We ran DFT-PBEsol on Sn2ZnN (P63/mmc) (remark: doubtful) and found that its mean density of states in a window of roughly ±0.2 eV centred on EF is 0.388 states/eV per atom.

When VAu2Ag6 (C2/m) is calculated with optPBE-vdW (remark: not the ground state), the mean density of states in a window of roughly ±0.2 eV centred on EF is 0.539 states/eV per atom, the spin polarization around the Fermi energy is 31.98 % and the maximum atom-resolved spin moment is 2.261 Bohr magnetons.

When CuCo2Zr3 (P4/mmm) (+1% biaxial strain parallel to (001)) is calculated with vdW-DF3-opt1, the mean density of states in a window of roughly ±0.2 eV centred on EF is 0.940 states/eV per atom.

We ran hybrid DFT (HSE06) on V2ZrSiC4 (P3m1) and found that its mean density of states in a window of roughly ±0.2 eV centred on EF is 0.318 states/eV per atom.

We ran r2SCAN+rVV10 on VTe2 (P6_3mc) (+0.75% biaxial strain parallel to (0001)) and found that its mean density of states in a window of roughly ±0.2 eV centred on EF is 0.712 states/eV per atom, its spin polarization around the Fermi energy is 74.94 % and its maximum atom-resolved spin moment is 1.622 Bohr magnetons.

When C15 Ni2Pu (Fd-3m) is calculated with hybrid DFT (HSE06) (remark: doubtful: the average over energy may be far from the value at the Fermi level itself, and can even change the other way), the mean density of states in a window of roughly ±0.2 eV centred on EF is 0.660 states/eV per atom.

When BaCu2InSe3S (Cm) is calculated with TASK, the mean density of states in a window of roughly ±0.2 eV centred on EF is 0.392 states/eV per atom.

We ran DFT-PBEsol on Co4Ta (I4/m) (remark: doubtful: it relaxed to a cell whose proportions differ from the given one's by over 8%) and found that its mean density of states in a window of roughly ±0.2 eV centred on EF is 1.342 states/eV per atom, its spin polarization around the Fermi energy is -18.35 % and its maximum atom-resolved spin moment is 0.895 Bohr magnetons.

We ran hybrid DFT (HSE06) on AgCo (R-3m) (remark: doubtful: the run may have ended in a false, metastable or unconverged electronic or spin state) and found that its mean density of states in a window of roughly ±0.2 eV centred on EF is 0.490 states/eV per atom, its spin polarization around the Fermi energy is -55.25 % and its maximum atom-resolved spin moment is 2.217 Bohr magnetons.

We ran r2SCAN+SOC on La3Cu2Sn4 (C2/m) (-2% biaxial strain in the (100) plane) and found that its mean density of states in a window of roughly ±0.2 eV centred on EF is 0.429 states/eV per atom.

We ran DFT-PBEsol on AlMnB (C2/m) ((001) plane strained biaxially by +3.6%, remaining dimensions unchanged) and found that its mean density of states in a window of roughly ±0.2 eV centred on EF is 0.286 states/eV per atom, its strain energy per atom is 36.00 meV atom⁻¹ and its mean in-plane stress σ∥ (positive = tensile) is 14.26 GPa.

We ran AM05 on InCoFe (I4mm) and found that its mean density of states in a window of roughly ±0.2 eV centred on EF is 0.765 states/eV per atom, its Fermi-surface average of vF is 3.365 10⁵ m/s, its spin polarization around the Fermi energy is -49.94 % and its maximum atom-resolved spin moment is 2.537 Bohr magnetons.

We ran DFT (r2SCAN) on CmPt2 (Fd-3m) (uniaxial ε_[111] = +1%, ε⊥ = 0) and found that its mean density of states in a window of roughly ±0.2 eV centred on EF is 0.397 states/eV per atom, its spin polarization around the Fermi energy is 21.37 % and its maximum atom-resolved spin moment is 6.591 Bohr magnetons.

When Pt3Nb4Ti (Cmmm) is calculated with DFT (LDA), the mean density of states in a window of roughly ±0.2 eV centred on EF is 0.874 states/eV per atom.

When Al2NiCo3 (Cm) (+0.8% biaxial strain parallel to (100)) is calculated with hybrid DFT (HSE06), the mean density of states in a window of roughly ±0.2 eV centred on EF is 0.252 states/eV per atom, the spin polarization around the Fermi energy is -15.02 % and the maximum atom-resolved spin moment is 1.793 Bohr magnetons.

When Pd2Ge (I4/mmm) is calculated with r2SCAN-L, the mean density of states in a window of roughly ±0.2 eV centred on EF is 0.331 states/eV per atom, the Fermi-surface average of vF is 8.397 10⁵ m/s and the relative energy vs. the P-62m polymorph is 77.33 meV atom⁻¹.

When NiCoCaGe2 (I-4m2) is calculated with optPBE-vdW, the mean density of states in a window of roughly ±0.2 eV centred on EF is 0.624 states/eV per atom, the spin polarization around the Fermi energy is 3.01 % and the maximum atom-resolved spin moment is 0.664 Bohr magnetons.

We ran vdW-DF-cx on Mn2Pd5Sb (I4/mmm) (remark: not the ground state) and found that its mean density of states in a window of roughly ±0.2 eV centred on EF is 0.523 states/eV per atom, its spin polarization around the Fermi energy is -2.86 % and its maximum atom-resolved spin moment is 3.736 Bohr magnetons.

When AlAu4U (F-43m) is calculated with DFT-PBEsol, the mean density of states in a window of roughly ±0.2 eV centred on EF is 1.645 states/eV per atom, the spin polarization around the Fermi energy is 88.42 % and the maximum atom-resolved spin moment is 2.493 Bohr magnetons.

We ran optB88-vdW on NiPdGe2 (P2_1/m) (pressurized to 6 GPa) and found that its mean density of states in a window of roughly ±0.2 eV centred on EF is 0.339 states/eV per atom.

We ran DFT (LDA) on IrO3 (R-3c) (-1% biaxial strain in the (11-20) plane) and found that its mean density of states in a window of roughly ±0.2 eV centred on EF is 0.464 states/eV per atom.

We ran hybrid DFT (HSE06) on AlNiMoTa (F-43m) (uniaxial strain ε = +0.75% along [001]) and found that its mean density of states in a window of roughly ±0.2 eV centred on EF is 0.054 states/eV per atom.

When Zr6CBi (R-3) is calculated with DFT (LDA), the mean density of states in a window of roughly ±0.2 eV centred on EF is 0.737 states/eV per atom.

When TmAgSe2 (P-421m) is calculated with DFT (r2SCAN), the mean density of states in a window of roughly ±0.2 eV centred on EF is 0.590 states/eV per atom, the spin polarization around the Fermi energy is -75.06 % and the maximum atom-resolved spin moment is 1.701 Bohr magnetons.

When V2Pt3 (Immm) (+3% biaxial strain in the (100) plane) is calculated with OFR2, the mean density of states in a window of roughly ±0.2 eV centred on EF is 0.843 states/eV per atom.

When CoNi5 (P-62m) (-1% biaxial strain in the (0001) plane) is calculated with TM, the mean density of states in a window of roughly ±0.2 eV centred on EF is 1.395 states/eV per atom, the spin polarization around the Fermi energy is -78.55 % and the maximum atom-resolved spin moment is 1.847 Bohr magnetons.

When Al3Au5 (Cmmm) is calculated with DFT (LDA), the mean density of states in a window of roughly ±0.2 eV centred on EF is 0.251 states/eV per atom.

We ran WC on LuPo (P6_3/mmc) and found that its mean density of states in a window of roughly ±0.2 eV centred on EF is 0.695 states/eV per atom, its modulus of rigidity (Hill average) is 26.95 GPa, its Hill-averaged Young's modulus is 70.15 GPa, its stiffness matrix element C11 is 88.44 GPa, its stiffness matrix element C12 is 41.36 GPa and its stiffness matrix element C13 is 43.04 GPa.

When SnZnMn6 (Pm) (pressurized to 8 GPa) is calculated with DFT-PBEsol, the mean density of states in a window of roughly ±0.2 eV centred on EF is 1.155 states/eV per atom, the spin polarization around the Fermi energy is -12.83 % and the maximum atom-resolved spin moment is 2.068 Bohr magnetons.

When Au3Ni2La2 (C2/m) is calculated with vdW-DF2, the mean density of states in a window of roughly ±0.2 eV centred on EF is 0.509 states/eV per atom.

When Zr4TiHfSi4 (P4/m) (-1% biaxial strain parallel to (001)) is calculated with rev-vdW-DF2, the mean density of states in a window of roughly ±0.2 eV centred on EF is 0.897 states/eV per atom.

When CuPd2Sn (P4/mmm) is calculated with DFT (r2SCAN), the mean density of states in a window of roughly ±0.2 eV centred on EF is 0.397 states/eV per atom, the Fermi-surface average of vF is 6.990 10⁵ m/s, the modulus of rigidity (Hill average) is 49.32 GPa, the Hill-averaged Young's modulus is 133.9 GPa, the stiffness matrix element C11 is 201.5 GPa and the stiffness matrix element C12 is 124.1 GPa.